| formula | case | method | D(E) averaged from about 0.2 eV below to about 0.2 eV above EF [states/eV per atom] | mean Fermi velocity ⟨vF⟩ [10⁵ m/s] |
|---|---|---|---|---|
| 1T-NbSe2 | -1.2% uniaxial strain along [1-100] | optB88-vdW | 0.604 | 4.517 |